Calculated properties

r²SCAN+rVV10 gives the reaction O-H* + SiHCl3 → O-SiHCl2* + HCl on amorphous Al2O3 with 7.2 OH per nm² (1.11 nm² cell) (remark: this method missed its lab check on barriers; a lower path may exist; an adduct forms first, over the path's highest saddle; one patch of a glass that a learned potential made; the slab has a lower form) a transition-state energy of an earlier step on adsorption (relative to the separated reactants) of -0.42 eV.